First-principles data

- [Co(C<sub>2</sub>H<sub>8</sub>N<sub>2</sub>)<sub>3</sub>]²⁺ complex in water, octahedral, quartet, ligand bound by 6 amine N; ligand, in any protonation state: ethylenediamine: B3LYP-D4/C-PCM with no outer waters N–H bond length for the most positively charged H 1.022 Å, zero-point vibrational energy 903.1 kJ/mol, number of atoms directly bonded to the cobalt atom 6